Simulation summary

When an ordered monolayer of the phosphonic acid C4H11O3P (R-PO(OH)2 → RPO3H* + ½ H2, R = butyl) on adsorbate-free Ta(110) surface is calculated with BEEF-vdW on rev-vdW-DF2 geometries (remark: not checked against measurements; a small difference, which magnifies errors), the energy change per molecule added on taking the packing density from 3.72 to 4.35 per nm² (negative if energy is released) is -4.0 eV.
We ran LAK on r²SCAN geometries on an O atom (bonded to 1 In and 3 Zn; 3.78 Å from the defect) at interstitial H (charge +1; as a hydroxyl; nearest metals Zn at 2.2 Å, Zn at 2.3 Å, In at 2.7 Å, In at 2.7 Å and In at 2.8 Å) in amorphous In-Ga-Zn oxide (In:Ga:Zn = 4:1:1) (remark: such values missed their lab check; a learned potential made the glass; includes a lasting rearrangement of the glass) and found that its nuclear quadrupole coupling constant C_Q of ¹⁷O is -1.94 MHz.
We ran B3LYP-D4/C-PCM on the second transition state in the aqueous cleavage of the Ge-Ge bond of GeH(GeH3)2-GeH3 (a cluster model of germanium) by water (3 further explicit waters, in pure water, direct path with no adduct; at this point: H transfer) and found that its length of the Ge–Ge bond to the leaving group is 4.167 Å and its unsigned wavenumber of the imaginary mode is 596 cm⁻¹.
We ran r²SCAN with HSE06 band edges on interstitial P in B-Nb2O5 in C2/c (in the growth that favours it most, with chemical potentials relative to the elements of -1 eV for P) (remark: a lower state may be missing; an unsure finite-size correction; not checked against measurements) and found that its E_form at the VBM (q = +5) is -13.40 eV and its formation energy for E_F in the middle of the band gap is -3.25 eV.
We ran r²SCAN on r²SCAN+rVV10 geometries on a surface Ge atom (bonded to 4 Ge; 0.8 Å below the surface's top heavy atom; one of 9 alike) of (111) face of germanium whose topmost atoms each carry a single hydrogen atom and found that its ground-state Bader charge of Ge is 0.00 e and its final-state Bader charge of Ge, including the core-hole charge is -0.36 e.
When gaseous ReO2⁻ (triplet, anion of: rhenium dioxide) is calculated with ωB97X-D3(BJ), the zero-point energy correction is 0.134 eV.
We ran transition-state theory on r²SCAN-D4//PBE0-D3(BJ) on the gas-phase reaction Pt(acac)2 + HF → PtF(acac) + Hacac (acac: acetylacetonato) (remark: not checked against measurements; the saddle lies below the separated products; a lower saddle may have been missed; the barrier from the reactants' complex may be much higher) and found that its log10(k′/s⁻¹), with k′ the pseudo-first-order rate constant at 100 Pa co-reactant and 200 °C is -10.2, its log10(k′/s⁻¹), with k′ the pseudo-first-order rate constant at 100 Pa co-reactant and 300 °C is -6.5 and its log10(k′/s⁻¹), with k′ the pseudo-first-order rate constant at 100 Pa co-reactant and 400 °C is -4.0.
We ran r²SCAN+rVV10//rev-vdW-DF2 on NO adsorbed on Mo(321) (lateral cell area: 1.11 nm²) (remark: the surface itself rearranges; lies above a mixture of thinner and denser layers in rev-vdW-DF2) and found that its E_ads per adsorbate at 14.4 nm⁻² (average, negative = bound) is -2.91 eV.
When the gas-phase dissociative electron attachment e⁻ + Rh(iPr-amd)(CO) → Rh(CO) + iPr-amd⁻ (iPr-amd: N,N'-diisopropylacetamidinato) is calculated with ωB97M-V//ωB97X-D3(BJ) (remark: not checked against measurements), the reaction threshold energy from thermochemistry at 0 K is 1.24 eV.
When N at the asymmetric 60° grain boundary (-9 3 4)/(-5 -1 20) in C11b MoSi2 (lowest arrangement found, 3.32 solute atoms per nm²) is calculated with PBEsol + Landauer transport (remark: the same calculation in r2SCAN missed its lab check on pure metals' clean boundaries; the solute changed the boundary's structure; sensitive to the cell, as the crystal has few channels), the increase in resistance-area product over the clean boundary is 6.9 fΩ m², the specific resistance is 25.4 fΩ m², the R̄ (incident from (-9 3 4) grain) is 76.1 %, the R̄ (incident from (-5 -1 20) grain) is 80.4 % and the Landauer conductance per unit area is 0.03082 ×10¹⁵ S/m².
When gaseous HfCl4(AsH3) (name: (arsine)tetrachlorohafnium) is calculated with binary-encounter-Bethe (BEB) theory on Hartree-Fock orbitals with an ωB97M-V threshold (remark: not checked against measurements; Hartree-Fock's electronic state may differ from DFT's), the total electron-impact ionization cross section at 12 eV is 0.234 Å², the total electron-impact ionization cross section at 15 eV is 2.08 Å², the total electron-impact ionization cross section at 20 eV is 7.41 Å², the total electron-impact ionization cross section at 30 eV is 14.1 Å², the total electron-impact ionization cross section at 50 eV is 19.2 Å² and the total electron-impact ionization cross section at 70 eV is 20.1 Å².
When a regular Si-Si bond near the SiO2/Si0.5Ge0.5(001) interface with Si0.5Ge0.5 strained to Si (1.6 Å into the Si0.5Ge0.5 from interface 1, total charge 0, reaction: Si-Si + H2 → Si-H + H-Si) is calculated with r²SCAN+rVV10 (remark: one path at one site in one model; not checked against measurements), the E_TS − E_FS is 1.54 eV.
We ran PBE0-D3(BJ)//ωB97X-D3(BJ) on the gas-phase dissociation CoEt(CO)3 → Co(CO)3 + C2H5 (remark: not checked against measurements; the double hybrid and the other functionals disagree) and found that its bond dissociation energy at 0 K is 1.64 eV.
When an O atom (bonded to 1 In and 3 Zn; 3.47 Å from the defect) at an O vacancy holding one H (charge -1; as H on metal; the missing O was bonded to 4 In; nearest metals In at 1.9 Å, In at 2.2 Å, In at 2.3 Å, In at 2.7 Å and Zn at 2.9 Å) in amorphous In-Zn-O with In:Zn = 1:2 is calculated with HSE06 on r²SCAN geometries (remark: such values missed their lab check; a learned potential made the glass; it may ionize in a larger cell; metals trap two of the electrons, and in HSE06 such forms are almost never as stable as charge +1), the nuclear quadrupole coupling constant C_Q of ¹⁷O is 3.33 MHz.
When interstitial Mg in tetragonal BaTiO3 in P4mm (in the growth that favours it most, with chemical potentials relative to the elements of -0.55 eV for Mg) is calculated with r²SCAN with HSE06 band edges + a hydrogenic model with r²SCAN's band mass (remark: the perfect host is probably unstable at 0 K; a lower state may be missing; not checked against measurements), the E_form at the VBM (q = +1) is -0.22 eV and the E_form at the VBM (q = 0) is 3.08 eV.
We ran LDA on r²SCAN geometries on the inversion domain boundary of the type IDB* on (11-20) in AlN in P63mc (remark: not checked against measurements) and found that its fault energy per unit area is 308 mJ/m².
We ran scalar-relativistic LDA on a free pair of neutral magnesium and germanium atoms (lowest-energy state found, zero impact parameter, as a function of c.m. collision energy) (remark: not checked against measurements) and found that its distance of closest approach at 1 eV is 1.880 Å, its distance of closest approach at 3 eV is 1.739 Å, its distance of closest approach at 10 eV is 1.483 Å, its distance of closest approach at 30 eV is 1.180 Å, its distance of closest approach at 100 eV is 0.892 Å and its distance of closest approach at 300 eV is 0.677 Å.
We ran HSE06-D3(BJ)//r²SCAN+rVV10 on the ligand transfer Cl* + Al(CH3)3 → CH3* + AlCl(CH3)2, which hands CH3 to a top Hf atom (originally bonded to 4 O and 3 Cl) on m-HfO2(-111) chlorinated to 9.2 Cl per nm² (A = 1.31 nm² per surface cell) (remark: not checked against measurements; includes the strain of a crowded layer) and found that its reactant adsorption energy before reaction (negative means binding) is -0.74 eV.
We ran PBE0-D3(BJ)//ωB97X-D3(BJ) on the vapor-phase elimination of atomic Br from NHBr2 to give NHBr (remark: not checked against measurements) and found that its bond dissociation energy at 0 K is 1.59 eV.
When an O atom (bonded to 3 Ga; 3.16 Å from the defect) at an O vacancy (charge +2; the missing O was bonded to 3 Ga and 1 Zn; nearest metals Ga at 2.1 Å, Ga at 2.3 Å, Ga at 2.8 Å, Zn at 2.9 Å and Ga at 3.1 Å) in amorphous Ga-Zn-O with Ga:Zn = 5:1 is calculated with r2SCAN (remark: such values missed their lab check; a learned potential made the glass; includes a lasting rearrangement of the glass), the nuclear quadrupole coupling constant C_Q of ¹⁷O is 5.21 MHz and the electric field gradient asymmetry parameter is 0.31.
We ran B2GP-PLYP-D3(BJ)//ωB97X-D3(BJ) on the electron-induced heterolytic dissociation YCl3(NH3) → YCl3⁻ + NH3⁺ in the gas phase (remark: not checked against measurements) and found that its reaction threshold energy from thermochemistry at 0 K is 10.04 eV.
When an In atom (bonded to 6 O; 3.57 Å from the defect) at interstitial H (charge -1; as a hydroxyl; nearest metals In at 2.6 Å, Ga at 2.6 Å, In at 2.8 Å, In at 2.8 Å and In at 3.1 Å) in amorphous In-Ga-O with In:Ga = 3:1 is calculated with r2SCAN (remark: not checked against measurements; a learned potential made the glass; it may ionize in a larger cell; metals trap two of the electrons, and in HSE06 such forms are almost never as stable as charge +1; includes a lasting rearrangement of the glass; without the cell's charged background, about 0.2 eV higher per unit of positive charge; with the core hole its sign may differ), the initial-state ΔBE(In 1s) vs. the In mean in the defect-free film is -0.47 eV and the initial-state contribution to the In 1s binding energy shift, referenced to the same atom with no defect present is 0.07 eV.
We ran optB88-vdW//rev-vdW-DF2 on splitting of Al(C2H5)3Cl* into Al(C2H5)2Cl* and C2H5* on Al-terminated γ-TiAl(110) (remark: the same calculation in rev-vdW-DF2 missed its lab check; only an estimate, as no saddle converged) and found that its transition-state energy relative to the adsorbed reactant is 0.42 eV.
When O_i in a-Ga-Zn-O (Ga:Zn = 2:1) (peroxide-type site, coordination in charge state 0: O_a (Ga 1.90 Å, Zn 2.15 Å, Zn 2.31 Å), O_b (Zn 2.01 Å, Zn 2.04 Å)) is calculated with HSE06 (relaxed in HSE06) (remark: a learned potential made the glass; not checked against measurements, and a related check on crystals missed; one site in one model), the U_eff is -0.18 eV.